Simulation summary

amorphous SiO₂ with 4.1 OH/nm², band of the bend of CH bonded to two C and Hf (the 5th highest in wavenumber of 6 such; 2 modes per cell) at the reacting site after the step O-H* + (O)2Hf(C5H5)(NMe2)* → (O)3Hf(C5H5)* + HNMe2 (earlier: HfCp(NMe2)3 binds at O-H and loses NMe2 as HNMe2, then the grafted group loses NMe2 as HNMe2 to another O-H), 1.5 nm² cell by PBEsol (remark: not checked against measurements; one small patch, and a learned potential made the glass; the product may have lower forms) => IR intensity per cell from the dynamic dipole normal to the surface 2.0 km/mol